First-principles data

Q: What does DFT-r2SCAN give for S trapped at a vacancy of Sc in ScAl [No. 221] (7 Sc and 3 Al around S, with one Al hop giving V_Al + Al_Sc)?
A: The S Bader charge is -1.65 e and the Bader atomic volume of sulfur is 22.8 Å^3.

Task: estimate the DFT-r2SCAN result for a sulfur-for-oxygen substitution in m-HfO2 (charge +4, on the O site with 3 Hf at 2.04 to 2.14 Å, atom: S with 2 O at 1.63 to 1.68 Å and 4 Hf at 2.51 to 3.25 Å, part of the defect) (remark: metastable, as the same atoms form a lower defect).
Answer: ground-state q_Bader(S) 1.00 e

Task: estimate the DFT-r2SCAN result for a titanium-for-molybdenum substitution neighboring hydrogen in an interstitial position in 2H-MoS2 (2H polytype, at the measured lattice, charge -1, atom: S with 1 H at 1.36 Å, 2 Mo at 2.38 Å and 1 Ti at 2.39 Å, 1.4 Å from the defect).
Answer: ground-state q_Bader(S) -0.51 e and Bader charge difference Δq of S (defective minus pristine crystal) 0.11 e

Q: What does r2SCAN on r2SCAN+rVV10 geometries give for an S atom (bonded to H and C, and to Ga of the surface) of intact adsorbed EtSH on clean GaN(10-10) (surface concentration Γ = 1.01 nm⁻²) (remark: at best metastable, as a reacted form is lower)?
A: The ground-state partial charge on S from Bader analysis is -0.04 e, the QTAIM charge of S in the presence of the core hole, including the hole's charge is -0.09 e and the change in adsorbate Bader electron population from the ground state to the core-hole state (overestimates electron transfer) is 0.27.